Calculated properties

GGA-PBE gives WTa (010) (space group Cmmm) (t_film = 4.6 Å) a work function of 4.7 eV.

GGA-PBEsol gives Al6Co (100) (space group C2/m) (t_film = 12.9 Å) a work function of 4.2 eV.

GGA-PBE gives VTaN2 (11-20) (space group P-6m2) (t_film = 8.6 Å) a work function of 4.3 eV.

r²SCAN gives MoW2Si6 (010) (space group Fmmm) (t_film = 7.9 Å) a work function of 4.6 eV.

r²SCAN gives hexagonal tungsten mononitride (11-20) (space group P-6m2) (t_film = 7.2 Å) a work function of 4.5 eV. As measured, WN (phase not stated) has a work function of 5 eV (capacitor top electrode material).

GGA-PBEsol gives the (110) surface of L10 NiCu (space group P4/mmm) (13.8 Å film) a work function of 5.0 eV.

DFT-LDA predicts that InNi2Sb (100) (space group Pmn2_1) (t_film = 7.7 Å) has a work function of 4.7 eV.

GGA-PBEsol predicts that HfTiCN (11-20) (space group R3m) (t_film = 7.8 Å) has a work function of 3.4 eV.

rev-vdW-DF2 predicts that IrLaGe3 (100) (space group I4mm) (t_film = 6.7 Å) has a work function of 4.1 eV.

GGA-PBEsol predicts that CuAg (11-20) (space group P3m1) (t_film = 6.9 Å) has a work function of 4.4 eV.

GGA-PBE predicts that MoFeSi2 (001) (space group P2_1) (t_film = 9.4 Å) has a work function of 3.6 eV.

GGA-PBEsol predicts that the (10-11) surface of Au4Cu (space group R-3m) (5.0 Å film) has a work function of 5.3 eV.

GGA-PBE predicts that the (111) surface of L12 Ni3Fe (space group Pm-3m) (8.2 Å film) has a work function of 5.0 eV.

GGA-PBEsol predicts that AlIn2NSb2 (100) (space group I-4m2) (t_film = 6.2 Å) has a work function of 4.6 eV.

GGA-PBEsol gives NiCoB2 (100) (space group C2/m) (t_film = 10.8 Å) a work function of 5.2 eV.

HSE predicts that Cr2SbTe (11-20) (space group P-6m2) (t_film = 8.0 Å) (remark: doubtful: this k-mesh is coarse for a metal) has a work function of 4.9 eV.